DFT results

According to r2SCAN+rVV10, a shorted metal-ferroelectric-metal structure of Pca2_1 Hf0.5Zr0.5O2(001) with W(110) as top and bottom electrodes (thickness 8 cation layers, ordered alloy, bcc-W strained to the film's in-plane lattice, single domain, abrupt interfaces, cubic fluorite as the polarization reference, top interface enriched by 1/6 O per outermost cation, polarization pointing down) (remark: not checked against measurements) has an out-of-plane electric field in the film (negative if it opposes the polarization) of 2.6 MV/cm.

According to r2SCAN+rVV10, a polar o-phase (Pca21) Hf0.5Zr0.5O2 (111) layer between two grounded Pt (111) contacts (6 cation planes thick, ordered alloy, fcc Pt strained to fit the film, abrupt single-domain model, polarization counted from cubic fluorite, with 1/2 O added and 1/2 H added for each outermost cation at its top interface, polarized away from the top interface) (remark: not checked against measurements; an electrode reconstructed) has an out-of-plane electric field in the film (negative if it opposes the polarization) of -3.8 MV/cm.